Computed values

compound, symmetry, case, theory, remark, result
Br₂ILa, Cmc2₁, uniaxially strained by -1% along [100], HSE06+D3(BJ), without LO-TO splitting, highest phonon wavenumber at q = 0 (without LO–TO splitting) 172 1/cm
Ti₂N (dititanium nitride), P3̄m1, strained +1.2% in shear between [112̄0] and [11̄00], DFT-HSE06, -, frequency of the lowest Γ-point optical mode (negative values denote imaginary frequencies) 202.4 1/cm
zinc blende ZnO, -, uniaxially strained by -1.6% along [110], optB86b-vdW, -, "strain energy Es 1.110 meV/atom; uniaxial stress (+ tensile, − compressive) -1.753 GPa"
COTi₂, I4₁/amd, -, DFT-HSE06, -, ΔHf -1.87 eV per atom
O₆ScSn₂Ta, Amm2, -, MS1, -, atomic volume 14.1 Å³ per atom
HgMg₃O₄, C2/m, -, PET-MAD-S 1.6 (machine-learned potential), -, "frequency of the lowest Γ-point optical mode (negative values denote imaginary frequencies) 85.81 1/cm; κl,avg (300 K) 3.428 W m-1 K-1; isotropic average of the lattice thermal conductivity tensor at 300 K in the absence of isotopic disorder 3.450 W m-1 K-1"
Au₃Zn, Pm3̄m, -, rMS-RPBEl, -, density of states N(E) averaged over approximately EF ± 0.2 eV 0.324 states/eV per atom; average band velocity magnitude at EF 10.25 10⁵ m/s
HgMgS₂, Pmn2₁, -, DFT-HSE06, -, atomic volume 24.2 Å³ per atom